Simulation summary

compound  space group  functional  calculated electronic band gap [eV]
Li2YSbS4  Imma  HSE06 hybrid DFT  2.1